{"compound": "TiWMoAl9", "space_group": "Fmm2", "method": "OFR2", "D(E) averaged from about 0.4 eV below to about 0.4 eV above E_F [states/eV per atom]": 0.358}
{"compound": "Ti2GaC MAX phase", "system": "Ge substitutional on C, 1 in 8", "method": "r2SCAN+D3(BJ)", "D(E) averaged from about 0.4 eV below to about 0.4 eV above E_F [states/eV per atom]": 0.392}
{"compound": "Pt2Zn3Sn2", "space_group": "P6_3/mmc, hexagonal", "system": "neutral Pt antisite on the Zn site (9-fold site), 42-atom cell", "method": "HSE06", "D(E) averaged from about 0.4 eV below to about 0.4 eV above E_F [states/eV per atom]": 0.240}
{"compound": "D88 Zr5Si3", "system": "Sn substitutional on Si, 1 in 12", "method": "LDA", "D(E) averaged from about 0.4 eV below to about 0.4 eV above E_F [states/eV per atom]": 0.566}
{"compound": "HfPdZn4", "space_group": "P6/mmm, hexagonal", "system": "Li substitutional on Zn, 1 in 24", "method": "PBEsol", "D(E) averaged from about 0.4 eV below to about 0.4 eV above E_F [states/eV per atom]": 0.349}
{"compound": "Hf5TiTe6", "space_group": "P-62m, hexagonal", "method": "PBEsol", "D(E) averaged from about 0.4 eV below to about 0.4 eV above E_F [states/eV per atom]": 0.263, "alloy formation enthalpy from the P-6m2 parent compounds TiTe and HfTe [meV atom⁻¹]": 5.903}
{"compound": "Hf2Ta4NbC7", "space_group": "I4mm", "system": "B substituting for C (site 7 of 7), 7.14% B", "method": "HSE06", "D(E) averaged from about 0.4 eV below to about 0.4 eV above E_F [states/eV per atom]": 0.227}
{"compound": "Y5Rh2Ag", "space_group": "Fmmm", "method": "HSE12s", "D(E) averaged from about 0.4 eV below to about 0.4 eV above E_F [states/eV per atom]": 0.747}
{"compound": "TaMoS4", "space_group": "P-6m2, hexagonal", "method": "optB88-vdW", "D(E) averaged from about 0.4 eV below to about 0.4 eV above E_F [states/eV per atom]": 0.354}
{"compound": "Ca2ScAg3", "space_group": "P4/mmm, tetragonal", "system": "neutral Ca vacancy defect, 24-atom cell", "method": "PBEsol", "D(E) averaged from about 0.4 eV below to about 0.4 eV above E_F [states/eV per atom]": 0.727}
{"compound": "BaZnIn", "space_group": "C2/m", "system": "neutral Ba vacancy, 24-atom cell", "method": "HSE06", "D(E) averaged from about 0.4 eV below to about 0.4 eV above E_F [states/eV per atom]": 0.566}
{"compound": "PuO2 (plutonium dioxide)", "space_group": "Fm-3m, cubic", "method": "HSE06", "remark": "doubtful: the cells may be in different spin or electronic states, so their differences needn't come from the stated change", "D(E) averaged from about 0.4 eV below to about 0.4 eV above E_F [states/eV per atom]": 0.609, "largest local magnetic moment (spin contribution) [μ_B]": 3.753}
{"compound": "Ta6MnAl6", "space_group": "R-3m", "method": "EV93", "remark": "not the ground state", "D(E) averaged from about 0.4 eV below to about 0.4 eV above E_F [states/eV per atom]": 0.614, "spin polarization near the Fermi level [%]": -15.06, "largest local magnetic moment (spin contribution) [μ_B]": 2.536}
{"compound": "IrRh2Pt", "space_group": "P4/mmm, tetragonal", "system": "Au substitutional on Rh, 1 in 16", "method": "PBEsol", "D(E) averaged from about 0.4 eV below to about 0.4 eV above E_F [states/eV per atom]": 1.221}
{"compound": "In3Al3P5Sb", "space_group": "P3m1, trigonal", "system": "Ge substitutional on Al (site 2 of 3), 1 in 12", "method": "r2SCAN", "D(E) averaged from about 0.4 eV below to about 0.4 eV above E_F [states/eV per atom]": 0.079}
{"compound": "Pd5Al2", "space_group": "P-1", "system": "neutral Pd-on-Al antisite, 28-atom cell", "method": "vdW-DF3-opt1", "D(E) averaged from about 0.4 eV below to about 0.4 eV above E_F [states/eV per atom]": 0.470}
{"compound": "Zr2AsN", "space_group": "P4/mmm", "method": "LDA", "D(E) averaged from about 0.4 eV below to about 0.4 eV above E_F [states/eV per atom]": 0.435, "ω_max(Γ) of the simulation cell [cm⁻¹]": 372.2}
{"compound": "Ti3Ta2NbRu6", "space_group": "P-3m1, trigonal", "system": "W substitutional on Ta, 1 in 8", "method": "HISS", "D(E) averaged from about 0.4 eV below to about 0.4 eV above E_F [states/eV per atom]": 0.513}
{"compound": "SrRu2GeP", "space_group": "I4mm, tetragonal", "system": "neutral Ge self-interstitial, 25-atom cell", "method": "PBEsol", "D(E) averaged from about 0.4 eV below to about 0.4 eV above E_F [states/eV per atom]": 0.363}
{"compound": "Zr2V3Ir", "space_group": "P6_3/mmc, hexagonal", "method": "PBEsol", "D(E) averaged from about 0.4 eV below to about 0.4 eV above E_F [states/eV per atom]": 1.057}
{"compound": "Nb2WTiSi4", "space_group": "Pmm2, orthorhombic", "method": "r2SCAN", "D(E) averaged from about 0.4 eV below to about 0.4 eV above E_F [states/eV per atom]": 0.476}
{"compound": "CuAuO2", "space_group": "I4_122, tetragonal", "method": "r2SCAN+SOC", "D(E) averaged from about 0.4 eV below to about 0.4 eV above E_F [states/eV per atom]": 0.460}
{"compound": "Ge2Si5C", "space_group": "Amm2", "method": "MS-B86bl", "D(E) averaged from about 0.4 eV below to about 0.4 eV above E_F [states/eV per atom]": 0.068}
{"compound": "L21 Co2FeAl", "system": "Ag substitutional on Co, 1 in 16", "method": "PBEsol", "D(E) averaged from about 0.4 eV below to about 0.4 eV above E_F [states/eV per atom]": 0.524, "spin polarization near the Fermi level [%]": -20.96, "net μ_spin per cell [μ_B]": 39.1, "largest local magnetic moment (spin contribution) [μ_B]": 2.750}